Computed values

crystal & case & functional & remark & result \\
\hline
non-crystalline In–Ga–Zn oxide with [In]:[Ga]:[Zn] = 5:1:3 & In atom (bonded to 5 O; to 6 O without the defect; 2.05 Å from the defect) at an O vacancy (charge 0; the missing O was bonded to 2 In and 2 Zn; nearest metals Zn at 1.5 Å, In at 1.9 Å, In at 2.0 Å, Zn at 2.9 Å and Zn at 3.5 Å) & LAK on r²SCAN geometries & such values missed their lab check, which had only other elements; a learned potential made the glass; the structure isn't a minimum in HSE06 & C_Q(¹¹⁵In) -155 MHz \\
non-crystalline In–Ga–Zn oxide with [In]:[Ga]:[Zn] = 3:2:1 & In atom (bonded to 5 O; to 6 O without the defect; 3.85 Å from the defect) at interstitial H (charge +1; as a hydroxyl; nearest metals Ga at 2.3 Å, Zn at 2.5 Å, Ga at 2.7 Å, In at 2.7 Å and Ga at 3.0 Å) & HSE06 on r²SCAN geometries & such values missed their lab check, which had only other elements; a learned potential made the glass & C_Q(¹¹⁵In) 150 MHz \\
amorphous In-Zn oxide (In:Zn = 2:1) & In atom (bonded to 5 O and 1 H; to 5 O without the defect; 2.02 Å from the defect) at interstitial H (charge -1; as H on metal; nearest metals In at 1.9 Å, In at 2.0 Å, Zn at 2.9 Å, In at 3.1 Å and In at 3.1 Å) & r2SCAN & such values missed their lab check, which had only other elements; a learned potential made the glass; usually not the lowest form at this charge & C_Q(¹¹⁵In) 103 MHz; EFG asymmetry parameter η 0.76 \\
amorphous ternary oxide containing indium and gallium in a mole ratio of 1 to 1 & In atom (neighbours O at 2.03, 2.14, 2.17, 2.21 and 2.61 Å; H at 1.85 Å; nearest metal In at 3.20 Å; 1.85 Å from the defect) at an O vacancy holding two H (charge 0; as two H on metals; the missing O was bonded to 3 Ga; nearest metals Ga at 1.6 Å, Ga at 2.1 Å, Ga at 2.4 Å, In at 3.3 Å and Ga at 3.4 Å) & LAK on r²SCAN geometries & such values missed their lab check, which had only other elements; a learned potential made the glass; includes a lasting rearrangement of the glass & C_Q(¹¹⁵In) -267 MHz; EFG asymmetry parameter η 0.46 \\
amorphous In-Ga oxide (In:Ga = 2:1) & In atom (bonded to 6 O; 3.38 Å from the defect) at an O vacancy holding one H (charge +1; as H on metal; the missing O was bonded to 2 In and 1 Ga; nearest metals Ga at 1.9 Å, In at 2.3 Å, In at 2.6 Å, In at 3.2 Å and In at 3.4 Å) & HSE06 on r²SCAN geometries & such values missed their lab check, which had only other elements; a learned potential made the glass & C_Q(¹¹⁵In) -211 MHz \\
amorphous In-Ga-Zn oxide (In:Ga:Zn = 2:1:2) & In atom (neighbours O at 2.18, 2.18, 2.19 and 2.22 Å; H at 1.89 and 2.10 Å; nearest metal Zn at 3.00 Å; 1.89 Å from the defect) at an O vacancy holding two H (charge 0; as two H on metals; the missing O was bonded to 3 In and 1 Zn; nearest metals In at 2.0 Å, Zn at 2.1 Å, In at 2.2 Å, In at 2.3 Å and Zn at 3.6 Å) & HSE06 on r²SCAN geometries & such values missed their lab check, which had only other elements; a learned potential made the glass & C_Q(¹¹⁵In) -177 MHz; EFG asymmetry parameter η 0.84 \\
amorphous ternary oxide containing indium and zinc in a mole ratio of 5 to 1 & In atom (bonded to 5 O at 2.07 to 2.22 Å) (the lower in coupling of 2 such), sample 7, generated by quenching, no defect introduced & r2SCAN & such values missed their lab check, which had only other elements; a learned potential made the glass & C_Q(¹¹⁵In) 302 MHz; EFG asymmetry parameter η 0.70 \\
non-crystalline In–Ga–Zn oxide with [In]:[Ga]:[Zn] = 3:1:2 & In atom (bonded to 5 O and 1 H; to 6 O without the defect; 2.02 Å from the defect) at an O vacancy holding two H (charge 0; as two H on metals; the missing O was bonded to 2 In, 1 Ga and 1 Zn; nearest metals In at 2.0 Å, In at 2.2 Å, Ga at 2.3 Å, Zn at 2.8 Å and Ga at 3.3 Å) & LAK on r²SCAN geometries & such values missed their lab check, which had only other elements; a learned potential made the glass; includes a lasting rearrangement of the glass; the sign means little, as η is near 1 & C_Q(¹¹⁵In) -178 MHz \\
amorphous InGaZnO4 (cooled at 3 K/ps) & In atom (bonded to 5 O at 2.09 to 2.21 Å), defect-free, quenched sample 6 & HSE06 on r²SCAN geometries & such values missed their lab check, which had only other elements; a learned potential made the glass & C_Q(¹¹⁵In) -258 MHz \\
non-crystalline In–Ga–Zn oxide with [In]:[Ga]:[Zn] = 2:3:1 & In atom (bonded to 5 O; 2.74 Å from the defect) at interstitial H (charge +1; as a hydroxyl; nearest metals Ga at 2.6 Å, Zn at 2.6 Å, In at 2.7 Å, In at 2.7 Å and In at 2.7 Å) & r2SCAN & such values missed their lab check, which had only other elements; a learned potential made the glass; the structure isn't a minimum in HSE06; includes a lasting rearrangement of the glass & C_Q(¹¹⁵In) 235 MHz; EFG asymmetry parameter η 0.68 \\
amorphous In-Ga oxide (In:Ga = 3:1) & In atom (bonded to 6 O; 3.31 Å from the defect) at an O vacancy holding two H (charge +2; as one H on metal and a hydroxyl; the missing O was bonded to 2 In and 2 Ga; nearest metals Ga at 1.8 Å, In at 2.4 Å, Ga at 2.4 Å, In at 2.4 Å and Ga at 3.4 Å) & r2SCAN & such values missed their lab check, which had only other elements; a learned potential made the glass & C_Q(¹¹⁵In) 134 MHz; EFG asymmetry parameter η 0.55 \\
non-crystalline In–Ga–Zn oxide with [In]:[Ga]:[Zn] = 10:1:1 & In atom (bonded to 6 O; 2.90 Å from the defect) at interstitial H (charge +1; as a hydroxyl; nearest metals In at 2.7 Å, In at 2.7 Å, In at 2.9 Å, Zn at 3.1 Å and In at 3.1 Å) & LAK on r²SCAN geometries & such values missed their lab check, which had only other elements; a learned potential made the glass; the sign means little, as η is near 1 & C_Q(¹¹⁵In) 179 MHz \\
amorphous In-Ga-Zn oxide (In:Ga:Zn = 3:1:1) & In atom (bonded to 5 O; 2.75 Å from the defect) at an O vacancy (charge +2; the missing O was bonded to 3 In and 1 Zn; nearest metals In at 2.2 Å, In at 2.4 Å, Zn at 2.7 Å, In at 2.7 Å and Zn at 2.9 Å) & r2SCAN & such values missed their lab check, which had only other elements; a learned potential made the glass & C_Q(¹¹⁵In) -274 MHz; EFG asymmetry parameter η 0.50 \\
amorphous In-Zn oxide (In:Zn = 1:3) & In atom (bonded to 5 O; to 6 O without the defect; 3.79 Å from the defect) at interstitial H (charge +1; as a hydroxyl; nearest metals Zn at 2.3 Å, Zn at 2.5 Å, In at 2.6 Å, In at 2.9 Å and Zn at 2.9 Å) & LAK on r²SCAN geometries & such values missed their lab check, which had only other elements; a learned potential made the glass; includes a lasting rearrangement of the glass & C_Q(¹¹⁵In) 273 MHz \\
non-crystalline In$_2$O$_3$ & In atom (bonded to 6 O; 3.94 Å from the defect) at an O vacancy (charge 0; the missing O was bonded to 3 In; nearest metals In at 1.8 Å, In at 2.0 Å, In at 2.6 Å, In at 3.5 Å and In at 3.8 Å) & LAK on r²SCAN geometries & such values missed their lab check, which had only other elements; a learned potential made the glass; the structure isn't a minimum in HSE06 & C_Q(¹¹⁵In) 167 MHz \\
amorphous In-Zn oxide (In:Zn = 1:2) & In atom (bonded to 6 O; 2.58 Å from the defect) at interstitial H (charge +1; as a hydroxyl; nearest metals Zn at 2.2 Å, Zn at 2.5 Å, In at 2.6 Å, In at 2.6 Å and In at 2.8 Å) & HSE06 on r²SCAN geometries & such values missed their lab check, which had only other elements; a learned potential made the glass & C_Q(¹¹⁵In) -68 MHz \\
amorphous In-Ga oxide (In:Ga = 1:5) & In atom (with a share of the trapped electrons; neighbours O at 2.16, 2.16, 2.22 and 2.35 Å; nearest metal Ga at 2.66 Å; 5.17 Å from the defect) at interstitial H (charge -1; as a hydroxyl; nearest metals Ga at 2.5 Å, In at 2.7 Å, Ga at 2.7 Å, Ga at 2.9 Å and Ga at 2.9 Å) & HSE06 on r²SCAN geometries & such values missed their lab check, which had only other elements; a learned potential made the glass; metals trap two of the electrons, and in HSE06 such forms are almost never as stable as charge +1; the sign means little, as η is near 1 & C_Q(¹¹⁵In) 334 MHz; EFG asymmetry parameter η 0.91 \\